Formula  Space group  Case  Method  Remark  Result  experiment
Mn₂AlO₂F₃  Pnma  -  r²SCAN+U  -  ρ_calc 4.01 g/cc; energy relative to the most stable decomposition products 59 meV per atom  -
SrTiO₂  C2/m  -  r²SCAN+U  -  ρ_calc 4.72 g/cc; energy relative to the most stable decomposition products 83 meV per atom; electronic density of states at the Fermi level N(E_F) 0.10 per eV per atom  -
Ti₃N  P4₂/mnm  -  r2SCAN  -  relative excess of the density of states just below the Fermi level over that just above 9 %; smaller of the densities of states just below and just above the Fermi level 0.39 per eV per atom  -
Ag22Cd14Zn8S9  P-4m2  -  r²SCAN+rVV10  -  magnetic moment 0.00 μB per atom  -
ZnNiO₃  R3̄  -  r²SCAN+U  -  magnetic moment 0.00 μB per atom  -
HoCr₂O₅  P2₁/c  double counting: fixed, kelvin: 600  PBEsol+DMFT at 600 K with a fixed double counting, paramagnetic  4f moments left out  maximum persistent local moment μ_loc (one Cartesian component, paramagnetic DMFT) 2.70 μ_B; largest equal-time local moment along one axis in DMFT 2.96 μ_B  -
In₂BiSe  P4mm  no spin  r²SCAN+rVV10  -  volume per atom 27.7 Å3/atom  -
Bi₆IrO₁₂  P1̄  -  r2SCAN  -  magnetic moment 0.00 μB per atom  -
SrBeI₄  I4₁/a  -  diffusion Monte Carlo on cohesion (with LDA's fixed nodes)  -  cohesive energy E_coh from diffusion quantum Monte Carlo 3.04 eV atom⁻¹  -
CuTi₂N₃  R3̄m  -  r2SCAN  -  calculated VBM–CBM gap 0.99 eV  -
MoMn₃AlAs₄  Cmc2₁  -  r²SCAN+rVV10  the magnetic order is undecided  magnetic moment 1.23 μB per atom  -
PBrCl₄  P4/nmm  (101) surface  r²SCAN+rVV10  -  surface energy σ 0.23 J m-2  -
NaSbF₆  R3̄  -  diffusion Monte Carlo on cohesion (with LDA's fixed nodes)  -  cohesive energy E_coh from diffusion quantum Monte Carlo 3.95 eV atom⁻¹  -
Mo₇Si₅  P1  -  the learned potential PET-MAD, at its own relaxed structure and not DFT's  -  MLFF-predicted E_form after MLFF relaxation -0.264 eV atom⁻¹; energy relative to competing phases from a machine-learning potential at its own optimized geometries 146 meV per atom  -
MoMn₂B₄  Immm  double counting: fixed, kelvin: 600  PBEsol+DMFT at 600 K with a fixed double counting, paramagnetic  -  E_g (DMFT, paramagnetic) 0.0 eV; long-time local moment from DMFT 1.50 μ_B; instantaneous local moment (DFT+DMFT) 2.37 μ_B  -
CrO(PO₄)  Ama2  -  r²SCAN+U  -  E_f -2.04 eV atom⁻¹  -
Zn₂NiO₃  P3̄m1  -  HSE06  -  calculated VBM–CBM gap 2.96 eV  -
CrTiO₃  R3c  -  a test of r²SCAN+U's magnetic order (no splitting calculated)  not an altermagnet  HSE06-calculated average altermagnetic (AM) splitting of opposite-spin bands 0.000 eV  -
Cu2GeO4  C2/m  transition: Néel  HSE06 fit to orders  -  mean-field T_N from exchange constants fitted to magnetic orderings in HSE06 299 K; θ_CW (HSE06, fit to magnetic configurations) -339 K  Cu2GeO4 (spinel, I41/amd): Curie-Weiss temperature = -89 K
Cd₆BeCoCr₁₆S₃₂  P3m1  -  r2SCAN  -  bulk modulus B_0 88 GPa  -
CoAlO₃  R3c  -  r2SCAN  -  bulk modulus B_0 265 GPa  -
CdZn₃As₂I₂  C2  light: lamp, lifetime: 1, gap: HSE06, bands: semilocal  AMSET (on r²SCAN's bands)  -  electron mobility μ_n in the solar cell 167.6 cm²/Vs; hole mobility μ_p in the solar cell 16.5 cm²/Vs  -
Sc₃ZrGeAs₃  Pm3̄m  -  r2SCAN  -  E_f -1.32 eV atom⁻¹  -
W3TcSi8  P4/mmm  -  r2SCAN  -  bulk modulus B_0 232 GPa  -
Mg₅CBi₂  C2/m  -  r²SCAN+rVV10  -  E_f -0.16 eV atom⁻¹  -
Co₂GeS₄  Pmn2₁  -  r2SCAN  -  volume per atom 20.4 Å3/atom  -
Gd3O4  Pnma  -  r2SCAN  -  volume per atom 14.6 Å3/atom  -
Ta₃C₂O₂  P3̄m1  -  r²SCAN+rVV10  -  ρ_calc 12.41 g/cc; cohesive energy E_c 8.05 eV atom⁻¹; electronic density of states at the Fermi level N(E_F) 0.417 per eV per atom  -
CoMnSc₂O₆  P31m  -  r²SCAN+U  -  ρ_calc 4.59 g/cc; energy relative to the most stable decomposition products 66 meV per atom  -
V7Mn5C4  P4/mmm  -  r2SCAN  -  max. atomic moment 2.63 μ_B  -
ScTi₄P₅  Cmcm  -  r²SCAN+rVV10  -  calculated VBM–CBM gap 0.00 eV  -
CoSnSi₂  P1̄  -  r2SCAN  -  ρ_calc 5.74 g/cc; energy relative to the most stable decomposition products 72 meV per atom; cohesive energy E_c 4.56 eV atom⁻¹; electronic density of states at the Fermi level N(E_F) 0.31 per eV per atom  -